As1 In4 N1 P2 in Cm, monoclinic, (010) surface, 4.0 Å film
functional: DFT-r2SCAN
average nearest-neighbor distance ⟨dNN⟩: 2.294 Å
geometric slab thickness excluding atomic radii: 3.188 Å
shortest interatomic distance: 2.063 Å